DFT results

r2SCAN predicts that O_i near the a-Al₂O₃/a-InGaZnO₄ interface (distance to interface 1 = 0.5 Å, in a-InGaZnO₄, CN(O) = 1 at q = +2, CN(Ga) = 2 and CN(Zn) = 1 at q = -2) (remark: one site in one model; a metastable level in HSE06; the glass itself may hold the carrier; includes a wider rearrangement of the stack; the defect moves or rebonds away from this site; the same calculation in HSE06 missed its lab check) has an ε(0/-1) − E_VBM, a-InGaZnO₄ of 0.71 eV. HISS predicts that near-interface N_O with added F in a-SiO₂/a-InGaZnO₄ (model 2) (3.5 Å from interface 1 on the amorphous InGaZnO₄ side) (remark: one site in one model; includes a wider rearrangement of the stack; an unsure charge correction; the same calculation in HSE06 missed its lab check) has an ε(+4/+3) − E_VBM, a-InGaZnO₄ of 1.97 eV.